Calculated properties

borophosphosilicate glass with a 3:2:14 molar ratio of boron to phosphorus to silicon (model composition Si$_{28}$B$_{6}$P$_{4}$O$_{75}$), reaction B-O + H2O → B-OH + H-O of one molecule with one B-O bond, for cleavage of an individual 1.36 Å B–O bond chosen for a low-lying transition state, target B bearing 3 O, departing O shared by 1 B and 1 Si, bridging angle 160° by rev-vdW-DF2 on r2SCAN+rVV10 geometries (remark: not checked against measurements; the glass is a bond-switching model) → reactant complex energy with respect to the isolated molecule and the empty glass -0.45 eV
the bcc Mo(110) / D022 Al3Ta(112) junction, listed from the bottom up, matched at 12:3 surface cells, strained by up to 1%, close-packed rows parallel by r2SCAN meta-GGA (remark: this method missed its lab check; an idealized interface) → work of adhesion between lower Mo and upper Al$_{3}$Ta 4.30 J/m2
oxygen-deficient, strontium-doped ZrO$_{2}$ in the polar Pca21 structure (compensating vacancies on 3.12% of O sites, dopants on 6.25% of cation sites and filling adjacent cation layers one by one along the c axis), zero external stress, Zr$_{30}$Sr$_{2}$O$_{62}$ periodic cell, one domain, index 1 for the long axis and 3 for the polar axis, pointing along P relative to fluorite by r2SCAN+rVV10 (remark: not checked against measurements) → piezoelectric modulus e$_{31}$ -0.78 C/m2, piezoelectric modulus e$_{32}$ -2.58 C/m2, piezoelectric modulus e$_{15}$ -0.10 C/m2, piezoelectric modulus e$_{24}$ 0.65 C/m2
gas-phase ion-pair formation e⁻ + WCl5(PMe3) → WCl4(PMe3)⁺ + Cl⁻ + e⁻ by r2SCAN-D4//ωB97X-D3(BJ) (remark: not checked against measurements) → thermodynamic threshold (T = 0 K) 6.45 eV
Zn_3 on clean α-Al$_{2}$O$_{3}$(0001), without surface reaction by DFT (PBEsol) (remark: the same calculation in r2SCAN+rVV10 missed its lab check; the flat form isn't level) → energy of the heaped or upright form less the flat-lying form 0.20 eV
InGaZnO4 (P2/m), interstitial O, Ga and Zn ordered in rows, charge -2, atom: Zn with 6 O at 2.01 to 2.38 Å, 2.1 Å from the defect by HSE06 ΔSCF on r2SCAN geometries (remark: such values missed their lab check, which had only other elements) → ΔBE(Zn 2p) vs. defect-free bulk -0.97 eV
CH$_{3}$CH$_{2}$CH$_{2}$C(ads) on NbSi$_{2}$(10$\bar{1}$2) with Si termination by rev-vdW-DF2 (remark: this method missed its lab check) → energy of formation from CH$_{4}$(g) and H$_{2}$(g) 2.43 eV
non-crystalline Si$_{2}$N$_{2}$O, one Ne atom, at rest in the deepest energy well of a single cell, centered 2.56 Å from the closest atom of the undisturbed matrix, with a closest contact of 2.62 Å between Ne and O by r2SCAN+rVV10 (remark: a learned potential made the glass) → Bader atomic charge Q(Ne) -0.03 e, maximum displacement d$_{max}$ of any glass atom 0.06 Å, strain energy of the glass network 0.01 eV
amorphous In-Ga-Zn oxide (In:Ga:Zn = 3:1:1), O atom (neighbours Ga at 1.91 Å (which has 4 O), In at 2.16 Å (5 O), In at 2.18 Å (6 O), In at 2.33 Å (6 O); 2.5 Å from the defect) at an O vacancy (charge 0; the missing O was bonded to 3 In and 1 Ga; nearest metals In at 2.1 Å, In at 2.1 Å, Ga at 2.2 Å, In at 2.4 Å and In at 2.6 Å), 1 eV broadening, energy scale calibrated to ZnO's measured peak by r2SCAN with a full core hole (remark: not checked against measurements; a learned potential made the glass; it may ionize in a larger cell) → O K-edge XAS peak cross-section (1st of 4 peaks) 1.03 Mb, X-ray absorption cross-section σ at the 2nd of 4 O K-edge peaks 0.81 Mb, O K-edge XANES peak cross-section (peak 3 of 4) 0.67 Mb, σ$_{abs}$ at the 4th of 4 O K-edge maxima 0.37 Mb
amorphous In-Ga oxide (In:Ga = 1:2), O atom (bonded to 1 In and 2 Ga at 1.90 to 2.15 Å), defect-free, quenched sample 2 by r2SCAN with semicore states (remark: such values missed their lab check; a learned potential made the glass) → ¹⁷O QCC (C_Q) 3.24 MHz
transformation of H$_{2}$O plus Si(OH)(PH$_{2}$)(SiH$_{3}$)$_{2}$ into Si(OH)$_{2}$(PH$_{2}$)(SiH$_{3}$) plus SiH$_{4}$ under aqueous conditions, purely implicit solvation in pure water, undissociated molecules at 1 M by LC-ωPBE-D3(BJ)/SMD//B3LYP-D4 (remark: checked against only a few measurements) → free-energy change ΔG from reactants to products at 25 °C -92.3 kJ/mol
amorphous InZnO_x (In/Zn = 1/1), O atom (bonded to 1 In and 3 Zn; 3.36 Å from the defect) at an O vacancy holding two H (charge +2; as one H on metal and a hydroxyl; the missing O was bonded to 3 In and 1 Zn; nearest metals Zn at 1.9 Å, In at 2.2 Å, In at 2.2 Å, In at 2.7 Å and Zn at 3.3 Å) by r2SCAN meta-GGA (remark: such values missed their lab check; a learned potential made the glass; the structure isn't a minimum in HSE06) → ¹⁷O QCC (C_Q) 2.37 MHz, EFG tensor asymmetry 0.57
SiH$_{4}$/α-cristobalite SiO$_{2}$(101) with 4.9 Cl nm⁻², molecular adsorption, coverage 0.61 nm⁻² by RPA+rSE@PBEsol//r2SCAN+rVV10 (remark: not checked against measurements) → adsorbate binding energy E$_{b}$ (more negative = stronger binding) -0.21 eV
reaction [Au(H$_{2}$O)$_{2}$]⁺ + CH$_{4}$N$_{2}$S ⇌ [Au(CH$_{4}$N$_{2}$S)(H$_{2}$O)]⁺ + H$_{2}$O in aqueous solution, ligand, in any protonation state: thiourea by PBE0-D3(BJ)/SMD//B3LYP-D4 with no outer waters (remark: the same calculation in ωB97M-V/SMD missed its lab check; the method's mean absolute error on like measurements is 8.8 log units) → log₁₀ K$_{bind}$ (25 °C) 20.2
one V atom on free-standing graphene with a trivacancy, where it lands by r2SCAN+rVV10 (remark: this method missed its lab check) → perpendicular distance from the mid-plane of the sheet 0.00 Å
In-Ga-Zn oxide (amorphous, 1:2:1 metal atomic ratio), Ga atom (neighbours O at 1.84, 1.91, 1.91 and 1.92 Å; nearest metal In at 3.06 Å; 4.52 Å from the defect) at an O vacancy (charge +1; the missing O was bonded to 1 In, 1 Ga and 1 Zn; nearest metals In at 1.9 Å, Zn at 2.0 Å, Ga at 2.7 Å, Zn at 3.4 Å and Ga at 3.5 Å) by HSE06 on r2SCAN geometries (remark: a learned potential made the glass; it may ionize in a larger cell; this form is never the stable one in HSE06) → site-projected s spin magnetisation (PAW sphere) 0.003 electrons, l = 1 projected spin population in the atom's PAW augmentation sphere 0.001 electrons, n$_{d}$↑ − n$_{d}$↓ in the atom's PAW sphere 0.001 electrons
rutile titania (P4$_{2}$/mnm), point defect Va$_{\mathrm{Ti}}$, charge -3, spin 1/2, about C1 symmetry, nucleus: O with 2 Ti at 1.98 to 1.99 Å, with the most spin by DD-PBE0 on HSE06 geometries (remark: this charge is never the stable one) → ¹⁷O isotropic hyperfine coupling constant -34.4 MHz, anisotropic ¹⁷O hyperfine coupling constant b (A∥ = a + 2b) -119 MHz, ¹⁷O quadrupole coupling constant -13.4 MHz, net unpaired spin inside the atomic Voronoi polyhedron 0.813 electrons
bare Ru(0001), H2O adsorbed on a full inhibitor layer of methoxytrimethylsilane (bound by SiMe3(OMe) → SiC4H11O* + ½ H2; 2.5 per nm²), 1.57 nm² cell by optB88-vdW//r2SCAN+rVV10 (remark: r2SCAN+rVV10 missed its lab check on layers' densities and losses; includes a rearrangement of the surface; some of the layer's molecules broke further as it was packed) → E$_{ads}$ of the molecule (negative = bound) -0.43 eV
CH$_{2}$C adsorbed on C49 TiSi$_{2}$(021) with Si termination (a < c < b setting) by rev-vdW-DF2 (remark: this method missed its lab check) → energy of formation from CH$_{4}$(g) and H$_{2}$(g) 2.17 eV
unpassivated a-HfO$_{2}$ slab without adsorbates, MoOCl4 adsorbed, supercell area 1.19 nm², p$_{gas}$ = 10 Pa by transition-state theory on rev-vdW-DF2//r2SCAN+rVV10 (remark: this method missed its lab check on desorption; one patch of a glass that a learned potential made; the adsorbed molecule has a nearly broken bond) → log10 of the equilibrium fractional coverage by the intact molecule at 250 °C, ignoring reactions 0.0
a free-standing (110) film of 5 cation layers cut from cubic (Fm-3m) ZrO2, bare, held to its symmetry by LDA on r2SCAN+rVV10 geometries (remark: not checked against measurements) → parent bulk phase energy with the monoclinic (P21/c) bulk set to zero 94.9 meV per cation
BO⁻ + I dissociation channel of isolated BOI⁻ by ωB97M-V//ωB97X-D3(BJ) (remark: not checked against measurements) → energy change on dissociation at 0 K 1.66 eV
Al(N(CH$_{3}$)$_{2}$)I surface species on Al$_{3}$Ta(110) cut so that Al forms the outermost layer by rev-vdW-DF2 → net Bader charge of the adsorbate -0.39 e, ΔΦ upon adsorption (1 adsorbate per 1.4 nm²) -0.17 eV, largest harmonic frequency of the adsorbed species 2975 cm-1
adsorbate-free Si$_{0.75}$Ge$_{0.25}$(001)-(2×1) with its in-plane lattice constrained to that of Si (−1.0%), reaction PH3(g) → PH2* + H* (dissociative adsorption) at the two atoms of one dimer (bare Ge and bare Ge), lateral cell area of 2.36 nm² by transition-state theory on rev-vdW-DF2//r2SCAN+rVV10 (remark: r2SCAN+rVV10 missed its lab check on barriers; one random arrangement of the alloy) → lg(r/s⁻¹) per free surface site, gas → TS, 1 Torr, 400 °C 1.8, lg(r/s⁻¹) per free surface site, gas → TS, 1 Torr, 600 °C 2.0, lg(r/s⁻¹) per free surface site, gas → TS, 1 Torr, 800 °C 2.1, lg(r/s⁻¹) per free surface site, gas → TS, 1 Torr, 1000 °C 2.3